Compound	Symmetry	Functional	Remark	E_f [eV/atom]
FePtSb2Ti2	I-42d	DFT-LDA	doubtful: it includes the strain energy of another functional's geometry	-0.68